When a hydroxyl's O at interstitial H (charge -1; with two electrons trapped on metals) in a-InGaZnO4 cooled at a rate of 270 × 10¹² K/s is calculated with r2SCAN ΔSCF (remark: a learned potential made the glass; without the cell's charged background, about 0.2 eV higher per unit of positive charge; some sites may ionize in a larger cell; some sites aren't minima in HSE06; most sites include a lasting rearrangement of the glass; most sites are probably less stable than at charge +1), the ΔEB(O 1s) averaged over the 3 sites with a first coordination shell of 1 In and 1 Ga, measured from the mean O value in the film without defects is 1.71 eV, the mean O 1s core-level binding-energy shift over the 4 sites bonded to 1 In, 1 Ga and 1 Zn (relative to the O mean in the defect-free film) is 1.56 eV and the ΔEB(O 1s) averaged over the 4 sites with a first coordination shell of 1 In and 2 Zn, measured from the mean O value in the film without defects is 1.17 eV.